First-principles data

| compound | symmetry | theory | theoretical polarization switching field [MV/cm] |
|---|---|---|---|
| K2MnBr2F4 | C2/m | a symmetry test for polarity (on r2SCAN+U's structure) | 0.0 |
| monoclinic Nb2Te6I | P21/c | a symmetry test for polarity (on r2SCAN+rVV10's structure) | 0.0 |